First-principles data

(1 0 0) Ni2 Si2 Zr1 surface (P4/nmm, tetragonal), 5.7 Å thick by PET-OMat-S (machine-learned potential) => surface energy 1.90 J/m2